r²SCAN+rVV10 run on In3ZnZr2 (Cmmm, #65), partner: GaN(10-10), face: (1 3 1) finished: adhesion energy per unit area on GaN(10−10) at the r²SCAN+rVV10 level = 2.38 J m-2, ratio of work of adhesion to work of cohesion for the interface with GaN(10−10) (DFT, r2SCAN+rVV10) = 0.84, interface energy γ_int on GaN(10−10) from r²SCAN+rVV10 = 1.12 J m-2
r²SCAN+rVV10 run on CrGe2 (I4/mmm, #139), partner: GaN(10-10), face: (0 0 1) finished: adhesion energy per unit area on GaN(10−10) at the r²SCAN+rVV10 level = 2.05 J m-2, ratio of work of adhesion to work of cohesion for the interface with GaN(10−10) (DFT, r2SCAN+rVV10) = 0.62, interface energy γ_int on GaN(10−10) from r²SCAN+rVV10 = 1.68 J m-2